| Formula | Space group | System | Method | Remark | Result |
|---|---|---|---|---|---|
| strontium calcium bismuth oxide (Sr₂Ca₂Bi₂O) | No. 139 | p-type transport | HSE06+SOC | - | thermopower at room temperature for a doping level of 1e+18 cm⁻³ 354 μV K⁻¹; thermopower at room temperature for a doping level of 1e+19 cm⁻³ 180 μV K⁻¹; thermopower at room temperature for a doping level of 1e+20 cm⁻³ 71 μV K⁻¹ |
| CrB-type ZrSi | - | electron transport | r2SCAN+SOC | The undoped crystal's own electrons and holes change the coefficient by 10 μV/K or more up to 10²¹ per cm³ at 300 K, up to 10²¹ at 600 K and up to 10²¹ at 900 K, and the second set's often at heavier doping and lower temperature too. Those values hang on the overlap, and on giving electrons and holes the same relaxation time. HSE06 gives these bands no gap | thermopower at room temperature for a doping level of 1e+18 cm⁻³ -12 μV K⁻¹; thermopower at room temperature for a doping level of 1e+19 cm⁻³ -12 μV K⁻¹; thermopower at room temperature for a doping level of 1e+20 cm⁻³ -12 μV K⁻¹; thermopower at room temperature for a doping level of 1e+21 cm⁻³ -11 μV K⁻¹ |